First-principles data

Bi2TeSe (space group R-3m) | PET-OMat-S (machine-learned potential) | lowest zone-center optical phonon frequency (negative if imaginary): 57.85 cm⁻¹
Ta3WMo2 (space group Amm2) | EAM (force field) | lowest zone-center optical phonon frequency (negative if imaginary): 81.03 cm⁻¹
MgPtO2 (space group R-3m) | MACE-MPA-0 (machine-learned potential) | lowest zone-center optical phonon frequency (negative if imaginary): 142.2 cm⁻¹
LaAl2Pb2 (space group P-3m1) | PBE | lowest zone-center optical phonon frequency (negative if imaginary): 44.71 cm⁻¹